According to r2SCAN+rVV10, Y4Te3S in Cmmm has a number of 4d electrons per yttrium atom in filled states of 2.2, a number of 5s electrons per tellurium atom in filled states of 1.6, an occupied Te 5s band centre relative to E_F of -12.70 eV, a number of 5p electrons per tellurium atom in filled states of 4.5, an occupied Te 5p band centre relative to E_F of -4.33 eV and a number of 3p electrons per sulfur atom in filled states of 4.5.
According to r2SCAN meta-GGA, ZrMn2Pd8 intermetallic in C2/m has a minimum manganese–palladium bond distance d_min of 2.66 Å and a minimum zirconium–palladium bond distance d_min of 2.75 Å.
According to HSE06 hybrid DFT, AuSe4S2Cl2 in P-1 has a magnitude of the largest Au magnetic moment within atomic spheres of 0.36 μ_B and a magnitude of the largest Cl magnetic moment within atomic spheres of 0.11 μ_B.
According to r2SCAN+rVV10, Fr2TcCl6 in Fm-3m has an electron effective mass m_n* (density of states) of 4.5 m_e, an effective density of states in the conduction band at 300 K of 2.4e+20 cm⁻³, a separation between the lowest conduction band and the next one of the same spin of 0.04 eV, a m_h* of 5.5 m_e, a m_dh* of 6.6 m_e and a VB effective density of states at 300 K of 4.2e+20 cm⁻³.
At the r2SCAN meta-GGA level, Ba2Zn3In4Ga intermetallic in P-4m2 shows a DOS at the Fermi level of 0.34 per eV per atom.
At the HSE06 hybrid DFT level, SrHfP2 in R-3m shows a calculated band gap including spin-orbit coupling of 0.00 eV.
According to r2SCAN+rVV10, the cesium thallium lanthanum bromide Cs2TlLaBr6 in P2_1/c has a number of 5p electrons per cesium atom in filled states of 6.0, an occupied Cs 5p band centre relative to the VBM of -6.94 eV, a number of 6s electrons per thallium atom in filled states of 1.9, an occupied Tl 6s band centre relative to the VBM of -3.23 eV, a number of 6p electrons per thallium atom in filled states of 0.8 and a number of 5d electrons per lanthanum atom in filled states of 1.6.
According to r2SCAN meta-GGA, La2C2Bi in C2/c has a La 5d contribution to N(E_F) in states per eV per La atom of 0.58, a La 4f contribution to N(E_F) in states per eV per La atom of 0.13, a C 2p contribution to N(E_F) in states per eV per C atom of 0.26, a Bi 6s contribution to N(E_F) in states per eV per Bi atom of 0.005 and a Bi 6p contribution to N(E_F) in states per eV per Bi atom of 0.28.